Simulation summary

With DFT-HSE06, we obtain for MoAl7La24O48 (Cm, No. 8) an average volume per atom of 16 Å³ per atom.